Calculated properties

* ordered Ba0.5Sr0.5Bi (space group Pmma, no. 51): DFT (r2SCAN) crystal density 6.23 g/cm^3, decomposition energy (negative if stable) 32 meV atom⁻¹, cohesive energy (E_coh) 3.13 eV per atom, DOS at the Fermi level 0.30 per eV per atom
* NbReO6 (space group I4mm): vdW-DF-cx crystal density 5.46 g/cm^3, decomposition energy (negative if stable) 19 meV atom⁻¹
* PbO (space group C2/c, no. 15): r2SCAN+rVV10 crystal density 9.78 g/cm^3, decomposition energy (negative if stable) 25 meV atom⁻¹, cohesive energy (E_coh) 4.22 eV per atom [measured: PbO (phase not stated): cohesive energy = 661.5 kJ/mol (298.15 K, atomisation enthalpy at 298 K); PbO (red, tetragonal, P4/nmm): density = 9.28 g/cm³ (293 K)]
* ZnBiSeBr3 (space group P3m1, no. 156): r2SCAN+rVV10 crystal density 5.79 g/cm^3, decomposition energy (negative if stable) 62 meV atom⁻¹, cohesive energy (E_coh) 2.66 eV per atom
* WP (space group I41md, no. 109): DFT-PBEsol crystal density 12.49 g/cm^3, DOS at the Fermi level 0.55 per eV per atom [measured: WP (MnP-type, Pnma): density = 12.3 g/cm³]
* Lu5Li2H2Te6 (space group P-3m1, no. 164): DFT (r2SCAN) crystal density 8.05 g/cm^3, decomposition energy (negative if stable) 173 meV atom⁻¹, cohesive energy (E_coh) 3.98 eV per atom, DOS at the Fermi level 0.35 per eV per atom
* InMgPO4 (space group R-3, no. 148): r2SCAN+rVV10 crystal density 3.82 g/cm^3, decomposition energy (negative if stable) 101 meV atom⁻¹, cohesive energy (E_coh) 5.13 eV per atom
* AgThSbO (space group P4/nmm, no. 129): DFT (r2SCAN) crystal density 9.65 g/cm^3, decomposition energy (negative if stable) 24 meV atom⁻¹, cohesive energy (E_coh) 5.45 eV per atom, DOS at the Fermi level 0.01 per eV per atom
* In2Te2BrCl (space group Pm, no. 6): r2SCAN+rVV10 crystal density 4.88 g/cm^3, decomposition energy (negative if stable) 29 meV atom⁻¹, cohesive energy (E_coh) 2.94 eV per atom
* MnRhZn2 (space group Fm-3m): DFT (r2SCAN) crystal density 8.80 g/cm^3, decomposition energy (negative if stable) -4 meV atom⁻¹, cohesive energy (E_coh) 3.28 eV per atom, DOS at the Fermi level 0.28 per eV per atom
* TiK2O2F2 (space group P21/m, no. 11): r2SCAN+rVV10 crystal density 3.16 g/cm^3, cohesive energy (E_coh) 5.18 eV per atom
* BaPdP (space group P213): DFT (r2SCAN) crystal density 6.34 g/cm^3, decomposition energy (negative if stable) -81 meV atom⁻¹, cohesive energy (E_coh) 4.28 eV per atom, DOS at the Fermi level 0.31 per eV per atom
* Ge6SiAs4 (space group Cm, no. 8): r2SCAN+rVV10 crystal density 5.06 g/cm^3, decomposition energy (negative if stable) 41 meV atom⁻¹, cohesive energy (E_coh) 3.78 eV per atom
* Zn9ScSb2 (space group P321, no. 150): r2SCAN+rVV10 crystal density 6.67 g/cm^3, decomposition energy (negative if stable) 114 meV atom⁻¹, cohesive energy (E_coh) 2.16 eV per atom, DOS at the Fermi level 0.28 per eV per atom
* Rb2IO6N (space group Cm, no. 8): r2SCAN+rVV10 crystal density 3.99 g/cm^3, decomposition energy (negative if stable) 24 meV atom⁻¹
* AlThSi2 (space group P-3m1, no. 164): DFT (r2SCAN) crystal density 6.27 g/cm^3, decomposition energy (negative if stable) -4 meV atom⁻¹, cohesive energy (E_coh) 5.19 eV per atom, DOS at the Fermi level 0.42 per eV per atom
* TlAg2Ba (space group Pmma, no. 51): DFT (r2SCAN) crystal density 8.33 g/cm^3, decomposition energy (negative if stable) 32 meV atom⁻¹, cohesive energy (E_coh) 2.74 eV per atom, DOS at the Fermi level 0.51 per eV per atom
* LuCsS2 (space group R-3m, no. 166): r2SCAN+rVV10 crystal density 5.66 g/cm^3, decomposition energy (negative if stable) -85 meV atom⁻¹, cohesive energy (E_coh) 5.00 eV per atom
* Ag3TeBr (space group Cc, no. 9): DFT-PBE crystal density 6.61 g/cm^3, decomposition energy (negative if stable) 34 meV atom⁻¹, cohesive energy (E_coh) 2.42 eV per atom
* ThGe3 (space group Cmcm, no. 63): r2SCAN+rVV10 crystal density 8.44 g/cm^3, decomposition energy (negative if stable) 51 meV atom⁻¹, cohesive energy (E_coh) 5.10 eV per atom, DOS at the Fermi level 0.35 per eV per atom
* Ti3NaN4 (space group C2/m, no. 12): DFT (r2SCAN) crystal density 4.68 g/cm^3, cohesive energy (E_coh) 5.84 eV per atom, DOS at the Fermi level 0.27 per eV per atom
* Sr2BN2Br (space group R-3m, no. 166): optB86b-vdW crystal density 3.79 g/cm^3, decomposition energy (negative if stable) -31 meV atom⁻¹ [measured: Sr2BN2Br (trigonal): density = 3.77 g/cm³ (X-ray density)]
* LiCaPd (space group Pnma): DFT-PBEsol crystal density 4.19 g/cm^3, DOS at the Fermi level 0.39 per eV per atom
* AuCsTe (space group Pmma, no. 51): DFT (r2SCAN) crystal density 6.18 g/cm^3, decomposition energy (negative if stable) -53 meV atom⁻¹, cohesive energy (E_coh) 2.96 eV per atom